Calculated properties

formula  space group  functional  result
AgCsO  I4/mmm, no. 139  GGA-PBE  formation energy -0.8 eV per atom
C3NbSi2  P3m1, no. 156  GGA-PBEsol  density 4.431 g/cm³; mean distance to the nearest neighbour 1.929 Å; lattice constant a 3.155 Å; lattice constant c 16.09 Å; mean distance from the Nb site to its 4 nearest neighbours 2.066 Å